PbGe4S2Se3 in R3m by HSE -> theoretical lowest direct bandgap 0.783 eV
BeO (beryllium monoxide) in P63/m by DFT-LDA -> theoretical band-gap energy 6.37 eV; vs experimental value: BeO (P63mc): band gap 10.59 eV (ground-state structure, not zinc-blende)
Hf4GaPbAs6 in I-42m by r²SCAN -> bulk modulus B_0 110 GPa
SnTe3 in P4/mmm by r²SCAN -> cell volume per atom 32.3 A^3/atom
LiHfIrSi in F-43m by PET-OMat-S (machine-learned potential) -> lowest zone-center optical phonon frequency (negative if imaginary) 166.7 1/cm
CdIn3Ga8 in P-4m2 by PET-OMat-S (machine-learned potential) -> heat of formation 0.03 eV per atom
Ag2LiGaF6 in Fm-3m by MS2 (remark: doubtful: it includes the strain energy of another functional's geometry) -> heat of formation -1.91 eV per atom
Fr2NbSeCl5 in I4mm, -1.5% uniaxial strain along [001] by r²SCAN (remark: without LO-TO splitting) -> highest-frequency Γ mode without LO–TO splitting 341 1/cm
ordered Al0.25In0.75N in P-43m by HSE -> theoretical band-gap energy 1.52 eV
SrTiPt2Ga in I-4m2, -1.5% biaxial strain in the (001) plane, other dimensions held by r²SCAN -> density of electronic states g(E) within roughly 0.2 eV on either side of the Fermi level 0.903 states/eV per atom, E(ε) − E(0) 6.532 meV per atom, average in-plane normal stress (+ tensile, − compressive) -3.631 GPa
SrMg2Ti2O7 in Imm2 by r²SCAN -> maximum distance from Mg to its first-shell neighbors 2.201 angstrom
ordered Hf0.5Ti0.5Al in P4/mmm, +4.5% shear strain between [001] and [110] by MS-PBEl -> density of electronic states g(E) within roughly 0.2 eV on either side of the Fermi level 0.755 states/eV per atom, average Fermi velocity 4.346 10⁵ m/s, E(ε) − E(0) 12.04 meV per atom, shear stress τ 4.878 GPa